Relaxed structures from a DFT study of Te on As's site at the As core of the Frank partial of vacancy type in GaAs (F-43m)

They can include metastable forms and reference structures, such as a clean host or a free molecule. Learned potentials proposed many of the starting structures, and made any amorphous part.

The defect in the dipole's cell (As307Ga308Te, charge +1), relaxed in r2SCAN:
616
Lattice="21.3215 -21.2769 -1.8854 20.0624 21.2769 1.9412 0 0 16.0337" pbc="T T T"
As 23.965 -11.875 0.044
Ga 26.284 -11.044 0.018
As 26.289 -8.587 0.027
Ga 21.697 -7.752 0.047
Ga 28.537 -7.625 -0.004
As 33.07 -7.471 0.026
Ga 7.858 -6.644 0.049
Ga 35.27 -6.266 0.047
As 21.709 -5.307 0.046
As 28.513 -5.216 0.016
Ga 24.01 -4.545 0.035
As 7.898 -4.185 0.047
Ga 30.555 -3.888 0.027
As 35.275 -3.74 0.046
Ga 3.348 -2.965 0.027
As 24.109 -2.111 0.032
Ga 29.548 -1.703 0.03
Ga 26.373 -1.228 0.016
As 3.481 -0.478 0.03
As 37.699 -0.357 0.046
As 19.099 -18.342 0.089
Ga 21.485 -17.579 0.092
As 21.579 -15.116 0.069
Ga 23.935 -14.338 0.054
Ga 16.942 -14.094 0.07
As 16.996 -11.627 0.06
Ga 19.342 -10.945 0.059
Ga 12.427 -10.388 0.058
As 19.376 -8.495 0.055
As 12.435 -7.93 0.06
Ga 14.809 -7.398 0.057
As 14.842 -4.97 0.063
Ga 17.186 -4.337 0.062
Ga 10.24 -3.545 0.123
Ga 37.631 -2.853 0.052
As 17.251 -1.915 0.072
Ga 19.568 -1.177 0.057
Ga 8.375 0.064 0.073
Ga 15.035 2.16 0.215
Ga 12.53 -0.739 0.255
Ga 10.946 3.466 0.446
As 10.282 -1.243 0.865
As 12.702 1.654 0.956
Ga 9.562 7.45 1.674
As 9.568 9.941 1.838
As 7.393 6.148 1.916
As 14.093 7.672 1.915
As 16.311 11.028 1.948
Ga 11.683 11.314 1.902
Ga 27.469 -14.3 2.003
As 27.476 -11.8 2.022
Ga 22.809 -11.041 2.049
Ga 29.698 -10.661 1.964
As 22.837 -8.583 2.049
As 29.768 -8.192 2.007
Ga 25.147 -7.768 2.032
Ga 31.89 -6.795 2.028
As 25.15 -5.317 2.037
Ga 27.411 -4.394 2.02
As 31.886 -4.284 2.033
As 4.473 -3.853 2.037
Ga 6.851 -3.18 2.041
Ga 34.048 -2.939 2.041
As 27.732 -1.963 2.024
Ga 23.007 -1.253 2.042
As 34.056 -0.31 2.036
Ga 4.724 0.304 2.047
Ga 38.941 0.454 2.045
Ga 31.869 0.992 2.027
As 23.017 1.175 2.041
Ga 25.32 1.952 2.03
As 4.973 2.804 2.016
As 32.155 3.475 2.018
Ga 7.4 3.579 2.029
Ga 34.538 4.031 2.02
As 25.314 4.359 2.021
As 18.546 4.531 2.041
Ga 27.657 4.93 2.018
Ga 20.841 5.31 2.024
As 34.651 6.518 2.008
As 27.732 7.363 2.002
As 20.854 7.746 1.993
Ga 30.11 7.867 2.005
Ga 23.171 8.482 1.996
Ga 16.343 8.589 1.969
As 30.125 10.324 1.997
As 23.189 10.923 1.98
Ga 25.529 11.602 1.988
Ga 18.617 11.869 1.962
As 25.556 14.046 1.98
As 18.635 14.322 1.951
Ga 20.975 15.103 1.962
As 21.037 17.562 1.954
As 22.671 -18.407 2.1
Ga 17.928 -17.485 2.089
As 25.121 -15.146 2.056
As 18.057 -15.004 2.076
Ga 20.417 -14.272 2.072
As 20.474 -11.808 2.063
As 13.544 -11.33 2.057
Ga 15.898 -10.72 2.071
As 15.924 -8.273 2.07
As 8.966 -7.577 2.054
Ga 18.269 -7.626 2.063
Ga 11.335 -7.03 2.084
As 18.298 -5.189 2.065
As 11.35 -4.588 2.093
Ga 20.613 -4.458 2.056
Ga 13.734 -4.15 2.08
As 20.698 -2.021 2.052
As 13.811 -1.748 2.095
Ga 16.156 -1.108 2.096
As 7.007 -0.672 2.05
As 16.291 1.297 2.083
Ga 18.554 2.104 2.06
Ga 13.989 5.291 2.167
As 11.595 4.709 2.683
As 12.787 1.469 3.43
As 10.828 6.878 3.673
Ga 12.895 8.262 3.904
As 12.888 10.697 3.921
Ga 15.128 11.768 3.948
As 15.143 14.245 3.939
As 17.495 17.596 3.944
As 19.958 20.876 3.94
Ga 26.273 -11.042 4.028
As 26.282 -8.584 4.036
Ga 28.52 -7.602 4.007
As 33.069 -7.472 4.034
As 28.503 -5.201 4.026
Ga 24.015 -4.548 4.048
Ga 30.552 -3.887 4.033
As 35.272 -3.739 4.044
Ga 3.328 -2.967 4.029
Ga 29.545 -1.703 4.014
Ga 26.377 -1.235 4.041
As 3.436 -0.481 4.018
As 37.693 -0.355 4.044
Ga 1.118 0.398 4.005
As 30.532 0.496 4.037
Ga 35.348 0.513 4.029
Ga 21.897 2.021 4.042
Ga 15.108 2.115 4.012
As 35.611 3.045 4.027
Ga 3.743 3.655 3.987
As 28.74 4.115 4.042
As 21.932 4.454 4.032
Ga 31.127 4.479 4.036
Ga 24.238 5.194 4.039
As 31.213 6.937 4.015
Ga 33.575 7.486 4.012
As 24.281 7.622 3.999
As 17.448 7.784 3.989
Ga 26.62 8.275 3.986
Ga 19.748 8.59 3.999
As 26.643 10.706 3.985
As 19.749 11.034 3.973
Ga 29.016 11.247 4
Ga 22.077 11.794 3.982
As 22.109 14.246 3.971
Ga 24.46 14.957 3.984
Ga 17.462 15.127 3.952
Ga 19.863 18.398 3.953
As 19.092 -18.34 4.096
Ga 21.476 -17.576 4.097
As 21.575 -15.113 4.078
Ga 23.931 -14.334 4.062
Ga 16.943 -14.101 4.083
As 23.958 -11.872 4.055
As 16.999 -11.633 4.079
Ga 19.345 -10.947 4.071
Ga 12.445 -10.418 4.066
As 19.379 -8.496 4.07
As 12.465 -7.976 4.061
Ga 21.702 -7.755 4.059
Ga 14.823 -7.389 4.087
Ga 7.86 -6.643 4.053
Ga 35.27 -6.265 4.051
As 21.712 -5.309 4.062
As 14.859 -4.956 4.096
Ga 17.205 -4.342 4.078
As 7.896 -4.173 4.054
Ga 10.273 -3.677 4.137
Ga 37.628 -2.851 4.057
As 24.111 -2.114 4.051
As 17.299 -1.922 4.079
Ga 19.602 -1.173 4.061
Ga 12.689 -0.87 4.076
Ga 8.202 0.051 4.105
As 26.401 1.146 4.051
As 19.604 1.26 4.075
As 8.554 2.563 4.076
As 15.197 4.502 4.095
Ga 17.464 5.357 4.053
Ga 11.03 2.968 4.31
As 10.329 -1.251 4.755
Ga 28.615 1.827 4.801
Ga 9.509 7.356 5.767
As 9.586 9.887 5.816
Ga 29.704 -10.665 5.947
As 7.326 6.146 5.892
As 13.99 7.505 5.944
Ga 11.682 11.312 5.916
Ga 27.468 -14.298 6.037
As 27.478 -11.799 6.027
As 29.771 -8.192 5.996
Ga 25.151 -7.769 6.048
Ga 31.888 -6.784 6.03
Ga 27.415 -4.395 6.04
As 31.886 -4.273 6.039
As 4.461 -3.851 6.037
Ga 34.066 -2.95 6.049
As 27.748 -1.965 6.044
As 34.123 -0.337 6.046
Ga 4.639 0.33 6.021
Ga 31.932 0.871 6.037
Ga 25.224 1.911 6.046
As 4.932 2.817 5.998
As 32.154 3.411 6.028
Ga 7.347 3.6 6.017
Ga 34.526 4.021 6.03
As 25.35 4.34 6.028
Ga 27.679 5.06 6.024
Ga 20.843 5.302 6.039
As 34.651 6.508 6.019
As 27.716 7.456 6.01
As 20.874 7.74 5.996
Ga 30.111 7.881 6.014
Ga 16.256 8.515 5.981
Ga 23.186 8.485 6.001
As 30.136 10.331 6.005
As 23.194 10.924 5.988
As 16.278 10.975 5.958
Ga 25.538 11.584 5.995
Ga 18.592 11.841 5.972
As 25.561 14.035 5.987
As 18.618 14.302 5.961
Ga 20.961 15.091 5.971
As 21.022 17.553 5.963
As 22.663 -18.405 6.105
Ga 17.931 -17.486 6.102
As 25.119 -15.142 6.067
As 18.06 -15.005 6.091
Ga 20.42 -14.272 6.086
As 20.476 -11.808 6.078
As 13.55 -11.337 6.076
Ga 22.811 -11.042 6.066
Ga 15.9 -10.716 6.088
As 22.84 -8.584 6.064
As 15.926 -8.265 6.096
As 8.973 -7.576 6.058
Ga 18.272 -7.625 6.08
Ga 11.358 -7.1 6.069
As 25.153 -5.318 6.052
As 18.298 -5.188 6.088
As 11.406 -4.672 6.068
Ga 20.611 -4.458 6.071
Ga 13.746 -4.042 6.088
Ga 6.831 -3.178 6.056
As 20.686 -2.022 6.077
As 13.869 -1.603 6.078
Ga 22.994 -1.258 6.059
Ga 16.218 -1.052 6.072
As 6.902 -0.644 6.073
Ga 38.924 0.456 6.055
As 22.941 1.169 6.062
As 16.147 1.354 6.082
Ga 18.462 2.11 6.06
As 18.546 4.537 6.065
Ga 14.017 5.066 6.134
As 12.053 3.502 6.516
As 10.355 -1.208 7.312
Ga 28.617 1.829 7.274
As 10.66 6.917 7.823
Ga 12.67 -0.525 7.92
Ga 12.831 8.207 7.933
As 12.868 10.662 7.927
As 15.134 14.241 7.946
Ga 26.287 -11.046 8.047
As 26.293 -8.589 8.049
Ga 28.541 -7.628 8.025
As 33.065 -7.455 8.041
As 28.516 -5.218 8.037
As 7.908 -4.166 8.048
Ga 30.556 -3.888 8.047
Ga 10.274 -3.632 7.969
Ga 3.331 -2.961 8.036
Ga 29.548 -1.704 8.047
Ga 26.373 -1.232 8.042
As 3.425 -0.473 8.024
Ga 8.302 0.173 7.961
Ga 1.108 0.4 8.015
As 30.533 0.496 8.036
As 26.405 1.149 8.035
As 35.614 3.046 8.038
Ga 3.729 3.662 7.99
As 28.739 4.122 8.013
As 21.938 4.454 8.043
Ga 31.127 4.48 8.017
Ga 24.243 5.193 8.016
As 31.216 6.937 8.017
Ga 33.58 7.481 8.023
As 24.281 7.622 8.012
As 17.472 7.803 7.978
Ga 26.62 8.274 8.031
Ga 19.768 8.6 7.989
As 26.645 10.706 8.01
As 19.758 11.041 7.978
Ga 29.018 11.245 8.008
Ga 15.109 11.758 7.952
Ga 22.083 11.799 7.987
As 22.111 14.25 7.978
Ga 24.461 14.958 7.983
Ga 17.455 15.125 7.96
As 17.487 17.595 7.952
Ga 19.855 18.399 7.961
As 19.942 20.878 7.95
As 19.102 -18.341 8.109
Ga 21.488 -17.577 8.114
As 21.583 -15.115 8.092
Ga 23.94 -14.338 8.083
Ga 16.946 -14.096 8.095
As 23.969 -11.876 8.068
As 17.002 -11.628 8.092
Ga 19.347 -10.943 8.084
Ga 12.444 -10.421 8.083
As 19.38 -8.492 8.086
As 12.465 -7.974 8.079
Ga 21.702 -7.752 8.071
Ga 14.811 -7.344 8.095
Ga 7.87 -6.639 8.059
Ga 35.269 -6.26 8.063
As 21.71 -5.306 8.076
As 14.834 -4.889 8.112
Ga 24.013 -4.546 8.059
Ga 17.191 -4.312 8.087
As 35.273 -3.736 8.062
Ga 37.629 -2.85 8.07
As 24.107 -2.112 8.065
As 17.263 -1.889 8.101
Ga 19.576 -1.161 8.084
As 37.698 -0.354 8.069
Ga 35.351 0.514 8.062
As 19.55 1.271 8.083
Ga 21.859 2.022 8.071
Ga 15.048 2.125 8.128
As 8.539 2.84 8.06
As 15.214 4.521 8.149
Ga 17.469 5.386 8.077
Ga 10.567 4.463 8.198
As 12.646 1.883 8.337
Ga 9.449 7.588 9.813
As 7.332 6.207 9.949
As 14.105 7.657 9.925
As 9.522 10.038 9.887
Ga 11.681 11.338 9.922
Ga 29.691 -10.641 10.044
As 29.765 -8.177 10.05
Ga 11.352 -7.013 10.05
As 11.365 -4.554 10.012
Ga 27.416 -4.396 10.042
As 4.48 -3.838 10.042
Ga 6.857 -3.162 10.038
As 27.736 -1.965 10.047
As 6.997 -0.628 9.974
Ga 4.693 0.323 9.996
Ga 31.872 0.992 10.045
Ga 25.305 1.952 10.048
As 4.902 2.824 10.013
As 32.157 3.475 10.037
Ga 7.275 3.651 10.001
Ga 34.541 4.031 10.042
As 25.31 4.359 10.041
Ga 27.654 4.929 10.037
Ga 20.859 5.314 10.049
As 34.654 6.518 10.034
As 27.732 7.362 10.02
As 20.863 7.751 10.007
Ga 30.11 7.866 10.022
Ga 23.178 8.487 10.011
Ga 16.355 8.595 9.974
As 30.132 10.323 10.014
As 23.196 10.929 9.996
As 16.31 11.031 9.961
Ga 25.536 11.608 10.002
Ga 18.618 11.871 9.977
As 25.566 14.055 9.991
As 18.632 14.324 9.967
Ga 20.972 15.104 9.978
As 21.027 17.563 9.969
As 22.679 -18.407 10.128
Ga 17.934 -17.489 10.111
As 25.124 -15.148 10.096
As 18.062 -15.009 10.098
Ga 20.422 -14.275 10.096
Ga 27.467 -14.293 10.077
As 20.479 -11.812 10.085
As 27.475 -11.794 10.063
As 13.546 -11.323 10.096
Ga 22.814 -11.044 10.074
Ga 15.896 -10.702 10.091
As 22.843 -8.587 10.07
As 15.917 -8.244 10.096
Ga 25.152 -7.771 10.056
As 8.979 -7.558 10.065
Ga 18.266 -7.608 10.088
Ga 31.892 -6.789 10.053
As 25.155 -5.321 10.058
As 18.284 -5.167 10.097
Ga 20.603 -4.447 10.08
As 31.887 -4.281 10.053
Ga 13.708 -3.926 10.092
Ga 34.05 -2.937 10.061
As 20.674 -2.009 10.092
As 13.706 -1.445 10.075
Ga 22.989 -1.249 10.07
Ga 16.111 -1.048 10.088
As 34.059 -0.309 10.056
Ga 38.944 0.455 10.071
As 22.994 1.179 10.063
As 16.157 1.354 10.139
Ga 18.457 2.119 10.097
As 18.567 4.543 10.07
Ga 14.039 5.269 10.137
As 11.593 4.782 10.487
Te 10.307 -1.122 11.398
As 10.852 6.885 11.667
Ga 12.904 8.288 11.901
As 12.893 10.717 11.929
Ga 28.517 -7.595 12.044
Ga 10.269 -3.714 12.041
Ga 3.349 -2.956 12.047
Ga 29.548 -1.702 12.035
As 3.501 -0.471 12.039
Ga 1.158 0.395 12.028
As 8.4 2.64 12.028
As 35.616 3.045 12.048
Ga 10.8 3.141 12.043
Ga 3.747 3.654 12.033
As 31.216 6.941 12.033
Ga 33.578 7.49 12.04
As 24.283 7.626 12.017
As 17.466 7.809 12
Ga 26.623 8.281 12.003
Ga 19.764 8.604 12.011
As 26.65 10.715 12
As 19.759 11.047 11.988
Ga 29.025 11.259 12.012
Ga 15.133 11.78 11.962
Ga 22.086 11.804 11.997
As 15.146 14.254 11.954
As 22.117 14.257 11.985
Ga 24.469 14.967 11.994
Ga 17.465 15.134 11.969
As 17.497 17.601 11.962
Ga 19.865 18.403 11.973
As 19.963 20.88 11.972
As 19.103 -18.343 12.119
Ga 21.49 -17.582 12.128
As 21.579 -15.119 12.103
Ga 23.933 -14.341 12.096
Ga 16.942 -14.101 12.097
As 23.96 -11.877 12.081
As 16.999 -11.633 12.088
Ga 26.274 -11.045 12.066
Ga 19.345 -10.945 12.086
Ga 12.437 -10.366 12.089
As 26.284 -8.586 12.063
As 19.379 -8.494 12.084
As 12.438 -7.903 12.085
Ga 21.702 -7.754 12.074
As 33.075 -7.474 12.052
Ga 14.796 -7.32 12.086
Ga 7.86 -6.64 12.067
Ga 35.273 -6.264 12.07
As 21.711 -5.308 12.075
As 28.504 -5.196 12.053
As 14.805 -4.862 12.096
Ga 24.014 -4.547 12.063
Ga 17.17 -4.302 12.1
As 7.89 -4.163 12.06
Ga 30.556 -3.885 12.056
As 35.276 -3.738 12.062
Ga 37.632 -2.85 12.077
As 24.109 -2.113 12.067
As 17.202 -1.878 12.112
Ga 19.533 -1.158 12.087
Ga 26.375 -1.233 12.057
As 37.699 -0.354 12.068
Ga 8.062 0.15 12.068
As 30.534 0.497 12.053
Ga 35.352 0.513 12.051
As 26.404 1.148 12.06
As 19.55 1.274 12.098
Ga 21.86 2.023 12.059
Ga 15.024 2.193 12.135
As 28.742 4.12 12.059
As 21.928 4.456 12.061
Ga 31.129 4.482 12.053
As 15.206 4.565 12.117
Ga 24.237 5.196 12.062
Ga 17.48 5.386 12.069
Ga 12.724 -0.676 12.271
As 12.664 1.767 12.693
Ga 28.618 1.83 12.813
As 9.62 9.843 13.85
As 7.393 6.149 13.941
Ga 9.646 7.285 13.888
Ga 11.687 11.307 13.937
Ga 29.728 -10.691 13.969
As 29.778 -8.211 14.017
As 4.974 2.807 14.04
As 32.154 3.412 14.045
Ga 34.526 4.022 14.049
As 25.353 4.343 14.046
Ga 27.683 5.066 14.041
As 34.65 6.511 14.041
As 27.719 7.463 14.028
As 14.029 7.615 13.95
As 20.869 7.742 14.016
Ga 30.115 7.891 14.03
Ga 23.183 8.487 14.02
Ga 16.293 8.559 13.992
As 30.137 10.346 14.022
As 23.196 10.927 14.004
As 16.297 11.009 13.973
Ga 25.541 11.589 14.01
Ga 18.608 11.861 13.988
As 25.562 14.042 14
As 18.631 14.318 13.977
Ga 20.973 15.103 13.987
As 21.039 17.564 13.978
As 22.69 -18.409 14.134
Ga 17.93 -17.488 14.117
As 25.139 -15.154 14.091
As 18.057 -15.007 14.104
Ga 20.415 -14.274 14.101
Ga 27.497 -14.323 14.067
As 20.473 -11.81 14.091
As 27.493 -11.815 14.051
As 13.539 -11.313 14.09
Ga 22.806 -11.041 14.081
Ga 15.894 -10.71 14.085
As 22.838 -8.583 14.078
As 15.915 -8.259 14.076
Ga 25.146 -7.764 14.064
As 8.966 -7.561 14.078
Ga 18.262 -7.622 14.086
Ga 11.325 -6.978 14.094
Ga 31.891 -6.795 14.051
As 25.152 -5.315 14.066
As 18.286 -5.185 14.086
As 11.329 -4.51 14.122
Ga 20.601 -4.457 14.077
Ga 27.411 -4.386 14.058
As 31.89 -4.281 14.059
Ga 13.707 -4.031 14.137
As 4.476 -3.848 14.054
Ga 6.855 -3.189 14.082
Ga 34.067 -2.955 14.068
As 20.666 -2.022 14.077
As 27.749 -1.958 14.057
Ga 22.98 -1.258 14.066
Ga 16.108 -1.033 14.14
As 7.019 -0.675 14.124
As 34.121 -0.341 14.063
Ga 4.729 0.309 14.067
Ga 38.944 0.454 14.074
Ga 31.933 0.871 14.054
As 22.946 1.17 14.059
Ga 25.228 1.914 14.05
Ga 18.437 2.11 14.113
Ga 7.388 3.618 14.084
As 18.52 4.539 14.096
Ga 13.993 5.203 14.107
Ga 20.825 5.302 14.065
As 16.105 1.375 14.172
As 11.893 3.847 14.193
As 13.73 -1.592 14.269
Ga 28.618 1.831 15.284
As 10.918 6.644 15.828
Ga 12.81 8.228 15.943
As 12.888 10.678 15.944
Ga 1.149 0.395 16.038
As 26.406 1.152 16.044
Ga 3.769 3.646 16.033
As 28.741 4.124 16.027
Ga 31.129 4.483 16.032
Ga 24.242 5.196 16.032
As 31.214 6.942 16.032
Ga 33.574 7.497 16.037
As 24.281 7.626 16.029
As 17.457 7.796 16.001
Ga 26.621 8.281 16.048
Ga 19.757 8.593 16.01
As 26.646 10.714 16.027
As 19.755 11.038 15.995
Ga 29.02 11.257 16.025
Ga 15.12 11.768 15.971
Ga 22.081 11.797 16.005
As 15.143 14.249 15.964
As 22.114 14.251 15.994
Ga 24.465 14.96 16.004
Ga 17.463 15.132 15.978
As 17.498 17.601 15.97
Ga 19.87 18.402 15.98
As 19.973 20.879 15.972
As 30.531 0.497 16.051
Ga 35.351 0.512 16.076
As 19.6 1.256 16.08
Ga 21.894 2.018 16.076
As 8.579 2.644 16.1
As 35.613 3.043 16.053
As 21.937 4.453 16.059
Ga 17.4 5.372 16.096
As 15.102 4.551 16.163
